Computed values

Task: estimate the HSE06 result for BaSr2Zn (P4/mmm).
Answer: calculated band gap 0.00 eV

Task: estimate the BEEF-vdW result for a neutral W-on-Mo antisite in W7Mo (Im-3m) (32-atom cell).
Answer: DOS within ~0.4 eV of E_F 0.483 states/eV per atom

Task: estimate the BEEF-vdW result for a neutral H interstitial in MnFeAl12 (Amm2) (28-atom cell).
Answer: DOS within ~0.4 eV of E_F 0.312 states/eV per atom

Q: What does AM05 give for a (010)-oriented surface of CoNi (Pnma, #62) (7.9 Å film)?
A: The DOS within ~0.2 eV of E_F is 1.189 states/eV per atom, the spin polarization near the Fermi level is -75.07 % and the largest atomic spin magnetic moment is 1.778 μB.

Q: What does BLYP give for a (100)-oriented surface of Hf2Ga2Al (Fdd2, #43) (9.3 Å film)?
A: The DOS within ~0.2 eV of E_F is 0.666 states/eV per atom.

Task: estimate the PBEsol result for SrSn2Te3 (Immm, #71).
Answer: m_e* 0.12 m₀

Q: What does PBEsol give for neutral v_{Ta} (next to 2 Ir and 6 Mo) in Ta4Mo3Ir (Pmmm, #47) (32-atom cell, from the pure elements)?
A: The ΔE_f is 4.47 eV.

Task: estimate the r2SCAN result for Fe substituting for Pt in Hf2PtGe2 (C2/m) (25% Fe).
Answer: cell length a 9.953 angstrom, unit-cell parameter b 4.004 angstrom, unit cell dimension c 9.794 angstrom, average of the 9 shortest interatomic distances from the doping site 2.631 angstrom and volume change per atom -1.702 %

Task: estimate the r2SCAN result for Ag3InP2O8 (C2/m, #12).
Answer: orientationally averaged effective hole mass (harmonic average) 3.352 m₀

Task: estimate the HSE06+D3 result for a free-standing 2D crystal of BaSeS (Cmcm, #63) (1 layer).
Answer: mean nearest-neighbour distance 2.565 angstrom, thickness between the outermost atoms 6.987 angstrom and cell length a 4.352 angstrom

Q: What does HSE06 give for a (101)-oriented surface of RbCo2Se2 (I4/mmm, #139) (7.4 Å film)?
A: The net magnetization is 1.00 μB per atom.

Q: What does PBEsol give for Ag substituting for Ir (site 2 of 3) in La2Ir4NiGe3 (P-4m2) (1 in 12)?
A: The substitution energy E_sub is 1.27 eV.

Q: What does LDA give for Co substituting for Ni in Ni3N (P6322) (1 in 18)?
A: The DOS within ~0.4 eV of E_F is 0.796 states/eV per atom.

Task: estimate the PBEsol result for the (0001) surface of Co2Se3 (R-3c) (10.3 Å film).
Answer: mean nearest-neighbour distance 2.261 angstrom, geometric slab thickness excluding atomic radii 8.886 angstrom and shortest interatomic distance d_min 2.186 angstrom

Q: What does rev-vdW-DF2 give for a free-standing 2D crystal of Ca2SCl2 (R-3m, #166) (3 layers)?
A: The conduction band minimum below the vacuum level is 3.60 eV.

Q: What does PBEsol give for Ir_{Si} in MgSiO3 ilmenite (1 in 14)?
A: The net spin magnetic moment per cell is 1 μB and the largest atomic spin magnetic moment is 0.511 μB.

Task: estimate the PBEsol result for RuNi4 (I4/m, #87).
Answer: DOS within ~0.2 eV of E_F 1.512 states/eV per atom, shear modulus (VRH average) 117.2 GPa, VRH Young's modulus 305.2 GPa, elastic tensor component C11 378.1 GPa, elastic tensor component C12 184.0 GPa and elastic tensor component C13 212.9 GPa

Task: estimate the r2SCAN result for TiCoNi2Si2 (P21/m).
Answer: cell length a 5.738 angstrom, unit-cell parameter b 3.560 angstrom and unit cell dimension c 6.941 angstrom

Task: estimate the PBEsol+DMFT result for a (100)-oriented surface of NiAgZn4 (C2/m, #12) (4.3 Å film).
Answer: calculated band gap 0.00 eV

Task: estimate the HISS result for a (110)-oriented surface of AuZn4Ga (P4/mmm, #123) (7.3 Å film) (remark: doubtful: it includes the strain energy of another functional's geometry).
Answer: γ_surf 0.47 J m⁻²

Q: What does BEEF-vdW give for the (001) surface of TiCu4 (Pnma) (6.4 Å film)?
A: The DOS within ~0.2 eV of E_F is 0.559 states/eV per atom.

Q: What does WC give for a free-standing 2D crystal of SrO4Cl2?
A: The valence band maximum below the vacuum level is 4.64 eV.

Task: estimate the PBEsol result for the (010) surface of Bi5Sb7 (Cm) (6.6 Å film).
Answer: conduction band minimum below the vacuum level 4.34 eV

Q: What does HSE06 give for Ru5Pt (P-62m, #189)?
A: The DOS within ~0.4 eV of E_F is 0.723 states/eV per atom.

Task: estimate the OFR2 result for neutral v_{Sb} (site 1 of 2) in In7PAs4Sb2 (R3m, #160) (42-atom cell, from the pure elements) (remark: doubtful: it includes the strain energy of another functional's geometry).
Answer: ΔE_f 1.83 eV

Q: What does LDA give for CuAl2O4 spinel?
A: The DOS within ~0.4 eV of E_F is 0.536 states/eV per atom, the spin polarization near the Fermi level is -51.37 % and the largest atomic spin magnetic moment is 0.586 μB.

Task: estimate the HSE06 result for Cd2ZnHg5S2Te6 (Cm, #8) (remark: doubtful: it includes the strain energy of another functional's geometry).
Answer: ΔH_mix relative to CdHg3STe3 (Pmm2) and CdZn3STe3 (Pmm2) 0.816 meV/atom

Q: What does PBEsol+D3(BJ)-ATM give for BeSiP2 (I-42d)?
A: The elastic tensor component C44 is 88.08 GPa, the Poisson's ratio from the Hill-averaged bulk and shear moduli is 0.216, the polycrystalline longitudinal sound velocity is 8.824 km/s, the transverse acoustic velocity v_T in polycrystalline form is 5.309 km/s and the Debye temperature (elastic) is 692.3 K.

Q: What does r2SCAN give for the (110) surface of B2CS (I-42d) (5.8 Å film)?
A: The valence band maximum below the vacuum level is 5.39 eV.

Q: What does r2SCAN give for a (010)-oriented surface of CoPt2Cu4 (Immm, #71) (3.6 Å film)?
A: The mean nearest-neighbour distance is 2.476 angstrom, the geometric slab thickness excluding atomic radii is 2.533 angstrom and the shortest interatomic distance d_min is 2.425 angstrom.

Q: What does r2SCAN give for a (110)-oriented surface of CoAg3Zn4 (P4/mmm, #123) (8.0 Å film) (remark: doubtful)?
A: The spin polarization near the Fermi level is -10.16 %.

Q: What does rMS-RPBEl give for Br_{S} in AgCuS (Cmcm, #63) (1 in 8)?
A: The calculated energy gap between occupied and unoccupied states is 0.000 eV.